crystal	case	theory	remark	energy change on moving the solute from a substitutional site in bulk NiAl to the segregation site [eV]
S substituting for Ni at the Σ5 (210)[001] symmetric tilt grain boundary in NiAl with the CsCl structure	substituting for Ni 0.3 Å from the boundary plane, one solute atom per 0.73 nm²	r2SCAN	not checked against measurements	-1.49